skutterudite CeP₁₂Ru₄ / DFT-r2SCAN / cohesive energy per atom 4.88 eV per atom
CrVO4-type InO₄V / r2SCAN+rVV10 / cohesive energy per atom 5.48 eV per atom
B2 CoTi in Pm3̄m, no. 221 / DFT-r2SCAN / cohesive energy per atom 5.10 eV per atom
Cd₂O₄Si in Fddd, no. 70 / DFT-r2SCAN / cohesive energy per atom 4.67 eV per atom
spinel MoNa₂O₄, geometry: r2SCAN / diffusion Monte Carlo / cohesive energy per atom 4.79 eV per atom
wolframite-type MgMoO₄ / DFT-r2SCAN / cohesive energy per atom 5.60 eV per atom
zinc-blende GaN in F4̄3m, no. 216 / DFT-r2SCAN / cohesive energy per atom 4.46 eV per atom; vs experimental value: GaN (P63mc): cohesive energy = 206 kcal/mol
cubic perovskite Cl₃CsPb / DFT-r2SCAN / cohesive energy per atom 3.23 eV per atom
A15 GeNb₃ in Pm3̄n, no. 223 / r2SCAN+rVV10 / cohesive energy per atom 6.44 eV per atom
C14 Al₂Hf in P6₃/mmc, no. 194 / r2SCAN+rVV10 / cohesive energy per atom 5.24 eV per atom
α-AlLiO₆Si₂ / DFT-r2SCAN / cohesive energy per atom 6.18 eV per atom
InNi₂Ti in Fm3̄m, no. 225, geometry: r2SCAN / RPA / cohesive energy per atom 4.26 eV per atom